Computed values

r²SCAN run on Al₆WNbHf₄ [C2/m, No. 12] finished: mean Hf-site bond distance (CN = 12) = 2.936 Å